DFT results

Crystal & Symmetry & Case & Method & Remark & Result \\
\hline
VPd$_3$ & #221 & +4.5% uniaxial deformation along [001] & PET-OMat-S (machine-learned potential) & - & strain energy 13.88 meV per atom; σ (uniaxial, tension positive) 6.671 GPa \\
HgInAsSe & #160 & sheared by +2.25% between the [1$\bar{1}$00] and [11$\bar{2}$0] axes & PET-OMat-S (machine-learned potential) & - & strain energy 0.949 meV per atom; shear stress 0.466 GPa \\
InGaMgO$_4$ & #160 & biaxial ε$_∥$ = -1.6%, (0001) plane & PBEsol & - & strain energy 5.423 meV per atom; average in-plane stress (σ$_{xx}$ + σ$_{yy}$)/2 (tensile > 0) -4.593 GPa \\
copper zinc silicon selenide & #31 & biaxial ε$_∥$ = +2%, (010) plane & PBEsol & - & strain energy 6.394 meV per atom; average in-plane stress (σ$_{xx}$ + σ$_{yy}$)/2 (tensile > 0) 2.455 GPa \\
hexagonal boron nitride & - & biaxial ε$_∥$ = -4.5%, (0001) plane & r2SCAN+rVV10 & - & strain energy 143.5 meV per atom; average in-plane stress (σ$_{xx}$ + σ$_{yy}$)/2 (tensile > 0) -64.11 GPa \\
CsRbNaYCl6 & F-43m & -1.6% biaxial strain in the (001) plane & LDA & - & strain energy 3.738 meV per atom; average in-plane stress (σ$_{xx}$ + σ$_{yy}$)/2 (tensile > 0) -1.435 GPa \\
PbSn4Se5 & C2/m & +2.4% biaxial strain in the (001) plane & PBEsol & - & strain energy 9.524 meV per atom; average in-plane stress (σ$_{xx}$ + σ$_{yy}$)/2 (tensile > 0) 2.337 GPa \\
CdZnS$_2$ & #115 & biaxial ε$_∥$ = -0.8%, (110) plane & Stillinger-Weber (force field) & - & strain energy 0.976 meV per atom; average in-plane stress (σ$_{xx}$ + σ$_{yy}$)/2 (tensile > 0) -0.901 GPa \\
PdGeS & #29 & (010)-plane biaxial strain: +1.5%, cell clamped out of plane & PET-MAD-S 1.6 (machine-learned potential) & - & strain energy 6.577 meV per atom; average in-plane stress (σ$_{xx}$ + σ$_{yy}$)/2 (tensile > 0) 3.861 GPa \\
LaNiAl & P-62m & +0.8% biaxial strain in the (0001) plane & PET-OMAD-S (machine-learned potential) & - & strain energy 0.742 meV per atom; average in-plane stress (σ$_{xx}$ + σ$_{yy}$)/2 (tensile > 0) 0.790 GPa \\
In$_5$Ga$_3$Te$_8$ & #6 & biaxial ε$_∥$ = +1%, (001) plane & LDA & doubtful & strain energy 1.599 meV per atom \\
Mg$_6$SnSiNF & #216 & [111] axis strained by -2.4%, remaining dimensions unchanged & PET-MAD-S 1.6 (machine-learned potential) & - & strain energy 4.054 meV per atom; σ (uniaxial, tension positive) -3.433 GPa \\
MgZn$_4$O$_5$ & #71 & (001)-plane biaxial strain: +2%, cell clamped out of plane & rigid-ion Morse (force field) & - & strain energy 9.539 meV per atom; average in-plane stress (σ$_{xx}$ + σ$_{yy}$)/2 (tensile > 0) 7.939 GPa \\
TlSe-type InGaTe$_2$ & - & biaxial ε$_∥$ = -3%, (100) plane & r2SCAN & - & strain energy 10.12 meV per atom; average in-plane stress (σ$_{xx}$ + σ$_{yy}$)/2 (tensile > 0) -1.765 GPa \\
InGa$_3$Al$_2$As$_2$Sb$_4$ & #1 & +2% uniaxial deformation along [010] & r2SCAN & - & strain energy 3.049 meV per atom; σ (uniaxial, tension positive) 1.791 GPa \\
SrZrSe3 & Pnma & +0.5% uniaxial strain along [001] & MACE-MPA-0 (machine-learned potential) & - & strain energy 0.130 meV per atom; σ (uniaxial, tension positive) 0.316 GPa \\
CaCu$_3$PdZn$_2$ & #42 & biaxial ε$_∥$ = -1.6%, (001) plane & PBEsol & - & strain energy 4.744 meV per atom; average in-plane stress (σ$_{xx}$ + σ$_{yy}$)/2 (tensile > 0) -3.221 GPa \\
TiW$_2$Mo$_4$Al & #160 & +2% uniaxial deformation along [0001] & PET-OMat-S (machine-learned potential) & - & strain energy 4.307 meV per atom; σ (uniaxial, tension positive) 4.287 GPa \\
magnesium cyanamide & #166 & biaxial ε$_∥$ = -1.5%, (11$\bar{2}$0) plane & MACE-MPA-0 (machine-learned potential) & - & strain energy 4.306 meV per atom; average in-plane stress (σ$_{xx}$ + σ$_{yy}$)/2 (tensile > 0) -3.979 GPa \\
InGa5P2As4 & Pm & +2.4% biaxial strain in the (001) plane, other dimensions held & PET-OMAD-S (machine-learned potential) & - & strain energy 12.58 meV per atom; average in-plane stress (σ$_{xx}$ + σ$_{yy}$)/2 (tensile > 0) 3.476 GPa \\
KH2PO3S & Cm & +3% biaxial strain in the (001) plane, other dimensions held & PBEsol & - & strain energy 5.071 meV per atom; average in-plane stress (σ$_{xx}$ + σ$_{yy}$)/2 (tensile > 0) 2.122 GPa \\
Sc$_4$Pd$_2$AgIn & #166 & biaxial ε$_∥$ = +1%, (11$\bar{2}$0) plane & PET-OMat-S (machine-learned potential) & - & strain energy 1.311 meV per atom; average in-plane stress (σ$_{xx}$ + σ$_{yy}$)/2 (tensile > 0) 1.035 GPa \\
FeCo$_9$Pt$_2$ & #156 & biaxial ε$_∥$ = +1%, (11$\bar{2}$0) plane & EAM (force field) & - & strain energy 1.767 meV per atom; average in-plane stress (σ$_{xx}$ + σ$_{yy}$)/2 (tensile > 0) 2.493 GPa \\
cubic strontium titanate & - & biaxial ε$_∥$ = +1.2%, (111) plane & PBEsol & - & strain energy 3.949 meV per atom; average in-plane stress (σ$_{xx}$ + σ$_{yy}$)/2 (tensile > 0) 4.360 GPa \\
La$_2$CoAg & #11 & +0.75% uniaxial deformation along [010] & PET-OMat-S (machine-learned potential) & doubtful: it relaxed to a cell whose proportions differ from the given one's by over 8% & strain energy 0.033 meV per atom; σ (uniaxial, tension positive) 0.077 GPa \\
HfMnAu6 & C2/m & +3.6% uniaxial strain along [010] & PET-OMat-S (machine-learned potential) & - & strain energy 4.793 meV per atom; σ (uniaxial, tension positive) 2.541 GPa \\
hexagonal tungsten carbide & #187 & -3% uniaxial deformation along [11$\bar{2}$0] & PET-OMat-S (machine-learned potential) & - & strain energy 19.70 meV per atom; σ (uniaxial, tension positive) -20.29 GPa \\
HgTa$_2$O$_6$ & #136 & (001)-plane biaxial strain: +3%, cell clamped out of plane & r2SCAN & - & strain energy 26.47 meV per atom; average in-plane stress (σ$_{xx}$ + σ$_{yy}$)/2 (tensile > 0) 10.70 GPa \\
epsilon-Ti2N & P42/mnm & +2.4% biaxial strain in the (100) plane, other dimensions held & GFN1-xTB (tight binding) & - & strain energy -48.97 meV per atom; average in-plane stress (σ$_{xx}$ + σ$_{yy}$)/2 (tensile > 0) 6.881 GPa \\
silver dicyanamide & #62 & biaxial ε$_∥$ = +3%, (001) plane & PBEsol & - & strain energy 0.596 meV per atom; average in-plane stress (σ$_{xx}$ + σ$_{yy}$)/2 (tensile > 0) 0.340 GPa \\
MgHg$_2$S$_3$ & #9 & [010] axis strained by +2.4%, remaining dimensions unchanged & PBEsol & - & strain energy 3.614 meV per atom; σ (uniaxial, tension positive) 2.028 GPa \\
plattnerite (lead dioxide) & - & sheared by +1.5% between the [001] and [110] axes & PBEsol & - & strain energy 0.440 meV per atom; shear stress 0.654 GPa \\